Simulation summary

At the r2SCAN meta-GGA level, an O vacancy with added NH near the interface of amorphous SiO2 on amorphous InGaZnO4 (2.2 Å into the amorphous InGaZnO4 from interface 1) (remark: one site in one model; a lower structure may be missing; includes a wider rearrangement of the stack; not checked against measurements) shows an E_bind (>0 = bound) relative to free NH•, charge +2 before and after of 2.43 eV. According to HISS, a regular As-As bond with added NH near the interface of Al2O3 on As-terminated In0.5Ga0.5As(001) (1.2 Å into the In0.5Ga0.5As from interface 1, the upper As-terminated (001) face of In0.5Ga0.5As against Al2O3) (remark: one site in one model; a lower structure may be missing; the passivant doesn't stay bonded at the defect; includes a wider rearrangement of the stack; not checked against measurements) has an E_bind (>0 = bound) relative to free NH•, charge +2 before and after of 3.32 eV. According to r2SCAN meta-GGA, an O vacancy with added NH near the interface of SiO2 on relaxed Si0.25Ge0.75(001) (0.0 Å into the amorphous SiO2 from interface 1) (remark: one site in one model; the passivant doesn't stay bonded at the defect; its rebonding leaves an atom further out short of a bond; not checked against measurements) has an E_bind (>0 = bound) relative to free NH•, charge -1 before and after of 5.81 eV and an E_bind (>0 = bound) relative to free NH•, charge -2 before and after of 6.44 eV.